diamond cubic Si in Fd-3m, Al on Si's site next to interstitial Fe, charge 0, spin 3/2, about Cs symmetry, nucleus: Si with 4 Si at 2.32 to 2.35 Å, 4.82 Å from the atom with the most spin; DD-PBE0 on HSE06 geometries (remark: the isotropic part lacks core polarization); isotropic HFCC of ²⁹Si: -8.57 MHz; ²⁹Si anisotropic HFCC A_aniso (A∥ = A_iso + 2A_aniso): -1.82 MHz
hydroxylated monoclinic ZrO2(-111) surface bearing 4.5 bridging OH/nm², after 4.5 OH/nm² were substituted by Br, 1.33 nm² surface cell; r2SCAN+rVV10 (remark: from a provisional projection); ICOHP(Br-Zr), mean for added Br bonded to 2 Zr: -2.60 eV; ICOBI-derived mean bond order of Br–Zr bonds formed by added Br having 2 Zr in the first coordination shell: 0.47
self-trapped holes (a peroxide at charge +2) in amorphous In-Ga-Zn oxide (In:Ga:Zn = 4:2:3), on atoms within a few Å of an O site at the top of the valence band, originally bonded to Zn at 1.93 Å, Zn at 2.02 Å, In at 2.06 Å; DFT-r2SCAN (remark: a learned potential made the glass; not checked against measurements, and a related check on crystals missed; a single hole may be bound too weakly; one site in one model; the holes would rather be in the valence band); effective correlation energy U_eff: 0.19 eV
zero-bias MIM junction of FE Hf0.5Zr0.5O2(001) (Pca2_1) with Zr(0001) on both sides, abrupt monodomain MFM stack, ordered alloy of 8 cation layers, hcp Zr strained to the ferroelectric's lattice, P with respect to cubic fluorite; TASK on r2SCAN+rVV10 geometries (remark: not checked against measurements; the electrode is strained by up to 6.6%; an electrode reconstructed); internal electric field along the film normal (positive along the polarization): 2.4 MV/cm
a-Ga-Zn-O (cation ratio Ga:Zn = 1:5), Zn atom (bonded to 4 O; 3.47 Å from the defect) (the higher in shift of 2 such) at an O vacancy (charge +2; the missing O was bonded to 4 Zn; nearest metals Zn at 2.1 Å, Zn at 2.3 Å, Zn at 2.3 Å, Zn at 2.4 Å and Zn at 2.9 Å); DFT-r2SCAN (remark: not checked against measurements; a learned potential made the glass; without the cell's charged background, about 0.2 eV higher per unit of positive charge; with the core hole its sign may differ); initial-state Zn 1s binding energy relative to the average for zinc in the defect-free film: -0.02 eV; Zn 1s binding energy shift without final-state effects, relative to the same atom in the absence of the defect: 0.06 eV
gas-phase reaction Ru(cod)(CO)3 → Ru(CO)3 + cod, cod: 1,5-cyclooctadiene; PBE0-D3(BJ); closest Ru···C distance to the leaving ligand in the undissociated reactant: 2.204 angstrom; maximum Ru–C bond distance to the dissociating ligand in the undissociated reactant: 2.321 angstrom; total Mayer-Wiberg bond order to the leaving ligand: 1.39; net charge on the dissociating ligand in the undissociated reactant from Bader analysis: -0.16 e; vertical electronic dissociation energy (unrelaxed fragments): 432 kJ/mol
a 2-atom Ru cluster on chlorinated monoclinic HfO2(-111), with 2.3 terminal Cl and 6.9 bridging Cl per nm², lowest form found, including any reaction with the surface; rev-vdW-DF2 (remark: the same calculation in r2SCAN+rVV10 missed its lab check; may include a change of the surface itself; it reacts with the surface, and a lower structure may well be missing); energy per atom to break the cluster up completely into isolated adatoms on the surface: 0.08 eV; excess energy per atom relative to the bulk metal: 2.95 eV; binding energy per atom relative to free atoms (positive = bound): 4.21 eV
isolated neutral C–Co diatomic system, lowest-lying state found, unrestricted orbitals; scalar-relativistic r2SCAN; net number of unpaired electrons at 0.8 Å: 1; net number of unpaired electrons at 0.9 Å: 1; net number of unpaired electrons at 1 Å: 1; net number of unpaired electrons at 1.1 Å: 1; net number of unpaired electrons at 1.2 Å: 1; net number of unpaired electrons at 1.3 Å: 1
gaseous BCl3(py), name: trichloro(pyridine)boron; ωB97X-D3(BJ); zero-point energy: 2.751 eV
the gas-phase dissociation TiCl4(SMe2) → TiCl4 + Me2S; B2GP-PLYP-D3(BJ)//ωB97X-D3(BJ) (remark: not checked against measurements); BDE at 0 K: 0.60 eV
thermal ALD of Ru on Ru(0001) from Ru(PhEt)(chd), then O2, then NH3, doses: 10 Pa for 2 s then 100 Pa for 10 s then 100 Pa for 10 s, with 5 s purges, PhEt: ethylbenzene, chd: 1,3-cyclohexadiene; a mean-field microkinetic model on rev-vdW-DF2 (worse than guessing on published processes) (remark: this model missed its lab check; the model has no sink for the precursor's carbon, so any that stays limits growth; self-limited growth); net Ru deposition per ALD cycle at 300 °C: 2.5 atoms/nm²; net Ru deposition per ALD cycle at 400 °C: 2.9 atoms/nm²
polar orthorhombic (Pca21) Hf0.5Zr0.5O2 with Ca on 3.12% of the cation sites and compensating vacancies on 1.56% of the O sites, 0% biaxially strained (001) film, disorder represented by a single Zr16Hf15CaO63 SQS, concerted polarization flip via Pbcm as the oxygens pass between cations from one side of their plane to the other; DFT (LDA) (remark: not checked against measurements); switching barrier E_b: 152.2 meV per formula unit; energy difference between the reversed and initial states at fixed dopant positions: 0.5 meV per formula unit; half of the polarisation reversal 2P_s along the c-axis: 65.8 μC cm⁻²
MoO2(NH3)Cl2* decomposition to MoO2(NH3)Cl* + Cl* over Mo/N-terminated β-Mo2N(001); harmonic transition-state theory on rev-vdW-DF2 (remark: this method missed its lab check on barriers); 200 °C forward rate constant, log10(k/s⁻¹): 9.2; 300 °C forward rate constant, log10(k/s⁻¹): 9.9; 400 °C forward rate constant, log10(k/s⁻¹): 10.4; 300 °C reverse rate constant per site at unit coverages, log10(k/s⁻¹): 11.3
polar orthorhombic HfO2 (S.G. 29, Pca21), 1.56% O site vacancies, uncompensated, epitaxial (001) film, 0% in-plane biaxial strain, Hf32O63 supercell, single domain, 1 = long axis, 3 = direction of P with fluorite as reference; r2SCAN+rVV10 (remark: not checked against measurements); second-order elastic constant C11: 409 GPa; second-order elastic constant C22: 412 GPa; second-order elastic constant C33: 392 GPa; second-order elastic constant C23: 132 GPa; second-order elastic constant C13: 120 GPa; second-order elastic constant C12: 159 GPa
wurtzite GaN in P63mc, interstitial K, in the growth that favours it most, with chemical potentials relative to the elements of -0.18 eV for K; r2SCAN with HSE06 band edges + a hydrogenic model with r2SCAN's band mass (remark: a lower state may be missing; not checked against measurements); defect formation energy at the valence band maximum (q = 0): 9.11 eV
gaseous GeMe2F2, name: difluorodimethylgermane; r2SCAN-D4//ωB97X-D3(BJ) (remark: not checked against measurements; the ion is at best metastable; a dipole-bound anion wouldn't show in this basis); adiabatic EA: -0.12 eV